Calculated properties

At the HSE06-D3(BJ)//r2SCAN+rVV10 level, the etch step (*O)3Si(OH) + HF(g) + H2O(g) → (*O)2SiF(OH) + *OH + H2O(g) (HF breaking the Si-O back bond, with H2O as the proton's relay) on amorphous SiO₂ bearing 2.1 trimethylsiloxy groups and 2.1 OH groups per nm² (surface Si with pre-reaction bonds to O of 1.60, 1.61, 1.62 and 1.65 Å, of which the 1.61 Å one breaks, lateral cell area 1.45 nm²) (remark: r2SCAN+rVV10 missed its lab check on barriers; a higher saddle may lie on the way; a lower path may exist; one patch of a glass that a learned potential made; one site of one small amorphous model) shows an activation barrier (from the adsorbed state) of 1.61 eV and a transition-state energy (relative to the separated reactants) of 0.50 eV. According to ωB97M-V//r2SCAN+rVV10, the etch step (*Ge)3Ge(OCH3) + HF(g) → (*Ge)2GeF(OCH3) + *GeH (HF breaking the Ge-Ge back bond) on H-terminated Ge(111) with one H per top-layer Ge atom (1.25 nm² surface cell) (remark: r2SCAN+rVV10 missed its lab check on barriers) has an activation barrier (from the adsorbed state) of 2.37 eV, a transition-state energy (relative to the separated reactants) of 1.83 eV and a reverse barrier of 1.50 eV. At the HSE06-D3(BJ)//r2SCAN+rVV10 with a ωB97M-V cluster correction level, the etch step (*N)2(*NH)SiF + HF(g) + MeOH(g) → (*N)2SiF2···*NH2 + CH3OH(g) (HF adding across the Si-N back bond (to *NH), with MeOH as the proton's relay) on (0001) face of beta-Si₃N₄ carrying 6.0 NH₂ and 6.0 NH groups per square nanometer (1.50 nm² surface cell) (remark: r2SCAN+rVV10 missed its lab check on barriers; a higher saddle may lie on the way) shows an activation barrier (from the adsorbed state) of 1.55 eV, a transition-state energy (relative to the separated reactants) of 0.12 eV, a reverse barrier (from the adsorbed products) of 0.54 eV and an overall barrier (largest rise from any state to a later one, desorption included) of 1.64 eV. At the HSE06-D3(BJ)//r2SCAN+rVV10 level, the reaction Si-H* + Cu(dmap)2 → Si-Cu(dmap)* + Hdmap (ligand exchange on a hydrogen-ended surface; dmap = 1-dimethylamino-2-propoxo) on Si(100)-(2×1), with one H on each dimer atom (1.18 nm² cell) (remark: not checked against measurements; a lower path may exist; crowded by its periodic images; the saddle may be that of another motion) shows an activation barrier (from the adsorbed state) of 0.42 eV, a transition-state energy (relative to the separated reactants) of -0.41 eV and a reverse barrier (from the adsorbed products) of 0.45 eV. At the HSE06-D3(BJ)//r2SCAN+rVV10 level, the reaction CH3* + H* → CH4(g) (recombinative desorption) at two bonded surface atoms (Ga-CH3 and N-H) on clean GaN(101̄0) apart from one Sc atom occupying the nearest like top-layer site not bonded to the site (1.32 nm² surface cell) (remark: r2SCAN+rVV10 missed its lab check on barriers) shows an activation barrier of 2.49 eV and a reverse barrier (from the adsorbed products) of 1.23 eV. At the HSE06-D3(BJ)//r2SCAN+rVV10 level, the etch step *AlF2 + *O + HF(g) + H2O(g) → *AlF2-F + *O-H + H2O(g) (HF splitting its H-F bond over AlF2 and O, with H2O as the proton's relay) on fluorinated α-Al2O3(0001), with 5.1 terminal F and 5.1 bridging F per nm² (1.37 nm² cell) (remark: not checked against measurements; a barrierless path may exist; a better way to the gas may need less; a higher saddle may lie on the way; no saddle was found; other bonds change too; the product isn't quite the equation's) shows an activation barrier (from the start of the path) of 1.79 eV. At the r2SCAN+rVV10 level, the reaction Zn(C2H5)2(g) → ZnC2H5* + C2H5* (dissociative adsorption; ZnC2H5 goes to the As atom and C2H5 to the In atom) at two bonded surface atoms (bare In and bare As) on clean InAs(110) (1.57 nm² cell) (remark: this method missed its lab check on barriers) shows an activation barrier (from the adsorbed state) of 0.36 eV, a transition-state energy (relative to the separated reactants) of -0.65 eV, a reverse barrier of 0.57 eV and an overall barrier (largest rise from any state to a later one) of 0.36 eV. At the r2SCAN+rVV10 level, the reaction CH3* + H* → CH4(g) (recombinative desorption) at two neighbouring rebonded atoms at a step's foot (Si-CH3 and Ge-H) on otherwise H-covered Si(001)-2×1 with rebonded SB steps (4.73 nm² cell) (remark: this method missed its lab check on barriers; a state with two lone dangling bonds may have a lower, spin-polarized form) shows an activation barrier of 2.72 eV and a reverse barrier (from the adsorbed products) of 1.08 eV. According to RPBE//r2SCAN+rVV10, the etch step *OH + *OH → *O + H2O(g) (H2O forming from OH and a neighbouring OH; once the site has reacted with 2 HF) on ZnO(101̄0) (wurtzite, P6_3mc, clean surface) (1.34 nm² surface cell) (remark: not checked against measurements; the initial surface may have a lower form) has an activation barrier of 1.60 eV and a reverse barrier (from the adsorbed products) of 1.14 eV.